Simulation summary

Within r2SCAN meta-GGA, orthorhombic CaLaCu$_{2}$Si$_{4}$ (Amm2) is found to have an electronic DOS in a window of about ±0.4 eV centered on the Fermi energy of 0.295 states/eV per atom.

Within r2SCAN meta-GGA, triclinic ordered Sc$_{3}$Hf$_{0.5}$Zr$_{0.5}$ (P$\bar{1}$) (SL with (m, n) = (2, 2)) (remark: doubtful: the average over energy may be far from the value at the Fermi level itself, and can even change the other way) is found to have an electronic DOS in a window of about ±0.4 eV centered on the Fermi energy of 1.431 states/eV per atom.

Mo2CoPt (I4/mmm) was studied in WC, where its electronic DOS in a window of about ±0.4 eV centered on the Fermi energy equals 0.823 states/eV per atom.

orthorhombic HfZrTi$_{2}$Ge$_{8}$ (Pmm2) (SL with (m, n) = (1, 1)) was studied in rMS-RPBEl, where its electronic DOS in a window of about ±0.4 eV centered on the Fermi energy equals 0.342 states/eV per atom.

Within DFT-LDA, FeB-type ZrGe is found to have an electronic DOS in a window of about ±0.4 eV centered on the Fermi energy of 0.332 states/eV per atom.

Within DFT (PBEsol), tetragonal Fe$_{3}$CoAl$_{2}$In$_{2}$ (P4mm) (SL with (m, n) = (2, 2)) is found to have an electronic DOS in a window of about ±0.4 eV centered on the Fermi energy of 1.008 states/eV per atom, a spin polarization near the Fermi level of -51.22 % and a maximum spin magnetic moment on a single atom of 2.277 μ_B.

tetragonal Ba$_{2}$Au$_{3}$Al$_{4}$As (P$\bar{4}$m2) was studied in DFT-LDA, where its electronic DOS in a window of about ±0.4 eV centered on the Fermi energy equals 0.519 states/eV per atom.

orthorhombic YCo$_{2}$Ge (Cmcm) was studied in HSE06 hybrid DFT, where its electronic DOS in a window of about ±0.4 eV centered on the Fermi energy equals 0.338 states/eV per atom, its spin polarization near the Fermi level equals -0.32 % and its maximum spin magnetic moment on a single atom equals 1.604 μ_B.